Calculated properties

When tetragonal ErAu4 in I4/m is calculated with r2SCAN, the plasma frequency ω_p is 4.98 eV, the rms band velocity at the Fermi level is 7.82 ×10⁵ m/s, the ρλ is 17.1 ×10⁻¹⁶ Ω m², the lowest Drude plasma frequency is 4.94 eV, the maximum plasma energy ħω_p is 5.00 eV and the product of resistivity and electron mean free path along the most favourable axis is 16.3 ×10⁻¹⁶ Ω m².